| Crystal | Space group | Case | Functional | Result |
|---|---|---|---|---|
| NaSn₃Se₄ | Cmmm, orthorhombic | (010) slab | r²SCAN+rVV10 | surface energy γ 0.3 J m-2 |
| SrAg₂Se₂ | P3̄m1, trigonal | (101̄3) slab | r²SCAN+rVV10 | surface energy γ 0.6 J m-2 |
| Pb(HCO₂)₂ | P2₁2₁2₁, orthorhombic | - | r²SCAN+rVV10 | shear modulus G 14 GPa; Young's modulus of elasticity 38 GPa |
| ScNi4Si2 | P42/mnm | - | r2SCAN meta-GGA | crystal density 6.38 g cm⁻³; E_compound − E_competing phases 41 meV atom⁻¹; atomisation energy per atom 5.23 eV per atom; total density of states (TDOS) at E_F 0.79 per eV per atom |